DFT results

[r2SCAN+rVV10] amorphous HfO2 with 6.7 OH per nm², reaction O-H* + HfCl4 → O-HfCl3* + HCl at a full inhibitor layer of trichloro(propyl)silane (bound by Si(nPr)Cl3 + H* → SiC3H7Cl2* + HCl; 2.5 per nm²), less one molecule per cell,, 1.19 nm² cell (remark: one patch of a glass that a learned potential made): Bader net atomic charge of the reacting H at the saddle point = 0.45 e, Bader net atomic charge of the reacting Hf at the saddle point = 2.56 e, Bader net atomic charge of the reacting Cl at the saddle point = -0.50 e